crystal & case & functional & remark & core-level V 2p3/2 binding-energy shift (relative to V bonded to 4 O in gaseous VO(OiPr)3) [eV] \\
\hline
α-cristobalite SiO$_{2}$(101) with 4.9 Q³ silanols/nm² & V atom (in C6H13O3V; bonded to 3 O, and to 2 O of the surface) of the adsorbed product of the step O-VO(OiPr)2* + H → O-VO(OiPr)(OCMe2)* + H2 (earlier: VO(OiPr)3 binds at O-H and loses OiPr as iPrOH), coverage 0.61 per nm² & PBEsol ΔSCF on r2SCAN+rVV10 geometries & not checked against measurements; the product may have lower forms; about the mean of a spin-split line; less sure for a transition metal in a compound & -1.05 \\